1. Sn3GeTe4 (space group R3m), (11-20) surface, ending in half a plane of Sn2Te2 over SnGeTe2, from the bulk band edges: r²SCAN+rVV10 ionisation energy 4.09 eV
2. Sr4SnO6 (space group R-3c, No. 167), (10-11)-oriented surface, terminated by O over 2 Sr, from the bulk band edges: DFT-r2SCAN conduction band minimum below the vacuum level 0.28 eV
3. Ca5Ga2As6 (space group Pbam, No. 55), Si_As center, Wyckoff site 4h, x = 0.02, y = 0.41, z = 0.5: r²SCAN with HSE06 band edges (remark: further charges may be stable) unpaired-spin count for q = 0 1, unpaired-spin count for q = -1 0.00
4. Cu3PO4 (space group I-42m, No. 121), (101)-oriented surface, terminated by Cu over O: DFT-r2SCAN work function φ 5.05 eV
5. wurtz-kesterite Li2ZnSnSe4, Al_Sn center, optimal growth conditions for forming the defect: r²SCAN with HSE06 band edges E_form at the VBM (q = +1) 0.72 eV, E_form at the VBM (q = 0) 0.96 eV, E_form at the VBM (q = -1) 1.56 eV
6. K2CoCl4 (space group P21/c, No. 14), (010)-oriented surface, terminated by Cl over KCl: r²SCAN+U+rVV10 outward displacement of the outermost Cl atoms relative to the slab centre -0.02 Å
7. Nd2HgO4 (space group C2/m, No. 12), (311)-oriented surface, terminated by NdO over O, from the bulk band edges: DFT-HSE06 (remark: 4f levels left out) conduction band minimum below the vacuum level 2.00 eV
8. RbO3 (space group P21/c, No. 14), (001)-oriented surface, terminated by O over O and Rb: DFT-r2SCAN mean of the two principal surface stresses (tension positive) 0.2 N/m
9. Ag3TaTe4 (space group P-43m, No. 215), (100)-oriented surface, terminated by a half-occupied layer of Ag over 2 Te, from the bulk band edges: DFT-HSE06 ionisation energy 4.66 eV
10. BaBiBS4 (space group C2/m, No. 12), Sn_Bi center: DFT-HSE06 charge-state transition level (+/−) referenced to the VBM 1.23 eV, charge-state transition level (+/−) under the CBM 1.56 eV
11. Ba4TiN4 (space group P-1), interstitial N: r²SCAN with HSE06 band edges 0–0 transition energy for hole capture starting from charge state -1 0.96 eV, lattice relaxation energy for hole capture by the -1 charge state 0.42 eV, ⟨ħω⟩ (h⁺ capture, initial q = -1) 65 meV, lower bound on the electron–phonon coupling strength (Huang–Rhys S) for hole capture at defect charge -1 6.4, classical NMP hole-capture barrier (initial charge state -1) 0.18 eV, emission maximum assuming radiative hole capture by a center of charge -1 0.54 eV
12. ordered Mg0.75Hg0.25Se (space group Pmn21, No. 31), Li_Mg center, site 4b, x/a = 0.25, y/b = 0.33, z/c = 0.5: r²SCAN+rVV10 with HSE06 band edges (remark: further charges may be stable) charge-state transition level (0/−) referenced to the VBM 0.59 eV, charge-state transition level (0/−) under the CBM 1.98 eV